Simulation summary

1. adsorbed TaCl5 on bare Rh(111), adsorbed without dissociation, 1.01/nm²: vdW-DF2 d_min(Ta_ads-Rh_surf) 2.62 angstrom